Simulation summary

In the lab, MnS2 (pyrite, Pa-3) shows an ordered moment of 5 μB (for Mn).
Q: What does LDA give for MnS2 (P-3m1)?
A: The electronic density of states near the Fermi level (within about 0.2 eV) is 0.753 states/eV per atom, the Fermi-surface average of vF is 3.137 10⁵ m/s, the spin polarization around the Fermi energy is -25.39 %, the largest local spin magnetic moment μ_spin is 2.191 μB, the magnetocrystalline anisotropy energy (MAE, easy axis positive) is -0.085 meV per atom and the Ku is -0.911 MJ/m³.

Task: estimate the WC result for famatinite-type Cu₃AsSe₄.
Answer: electronic density of states near the Fermi level (within about 0.2 eV) 0.342 states/eV per atom

Q: What does r2SCAN give for Y2Ni3InGe4 (P-4m2) (remark: doubtful)?
A: The electronic density of states near the Fermi level (within about 0.2 eV) is 0.315 states/eV per atom.

Task: estimate the HSE06 result for Sr2CoGe (R3m) (-1% uniaxial strain along [0001]).
Answer: electronic density of states near the Fermi level (within about 0.2 eV) 0.801 states/eV per atom

Task: estimate the HSE06 result for LuNi₂ (#227) (on the lattice of ScNi2).
Answer: electronic density of states near the Fermi level (within about 0.2 eV) 0.346 states/eV per atom, spin polarization around the Fermi energy -19.13 % and largest local spin magnetic moment μ_spin 0.097 μB

Task: estimate the r2SCAN result for MnFeNi₆ (#123).
Answer: electronic density of states near the Fermi level (within about 0.2 eV) 0.472 states/eV per atom, spin polarization around the Fermi energy -39.93 % and largest local spin magnetic moment μ_spin 3.605 μB

Task: estimate the N12-SX result for Pd3Al (I4/mmm).
Answer: electronic density of states near the Fermi level (within about 0.2 eV) 0.345 states/eV per atom and Fermi-surface average of vF 7.092 10⁵ m/s

Task: estimate the HSE06 result for Zr₄ZnC₂Bi (#187) (+2% biaxial strain in the (10-10) plane).
Answer: electronic density of states near the Fermi level (within about 0.2 eV) 0.391 states/eV per atom